DFT results

Within PBEsol, GaHfS2 [R-3m] (remark: without LO-TO splitting) is found to have a maximum zone-center phonon frequency (no LO-TO splitting) of 347 cm^-1.

Ni2La2O7 [Fd-3m] was studied in HISS (remark: without LO-TO splitting), where its maximum zone-center phonon frequency (no LO-TO splitting) equals 623 cm^-1.

SnAlCu6 [P-6m2] was studied in PBEsol (remark: without LO-TO splitting), where its maximum zone-center phonon frequency (no LO-TO splitting) equals 274 cm^-1.

Within SevenNet-0 (machine-learned potential), MnCoY2CSi2 [Cm] (remark: without LO-TO splitting) is found to have a maximum zone-center phonon frequency (no LO-TO splitting) of 880 cm^-1.